Simulation summary

At the r2SCAN level, the Co$_\text{Ga}$ defect in ordered Ga$_{0.25}$Al$_{0.75}$P (P$\bar{4}$3m) (alloy with ordered site occupancies) shows a distance from the Co atom to its nearest neighbour, P (charge +1) of 2.21 Å, a displacement of the Co atom from the lattice site (charge +1) of 0.05 Å, a distance from the Co atom to its nearest neighbour, P (charge -1) of 2.30 Å and a displacement of the Co atom from the lattice site (charge -1) of 0.00 Å. According to DD-RSH-CAM, Co on Ga's site in Ga3AlP4 (P-43m) (an ordered alloy) has a distance from the Co atom to its nearest neighbour, P (charge 0) of 2.38 Å, a displacement of the Co atom from the lattice site (charge 0) of 0.01 Å, a distance from the Co atom to its nearest neighbour, P (charge -1) of 2.39 Å and a displacement of the Co atom from the lattice site (charge -1) of 0.00 Å.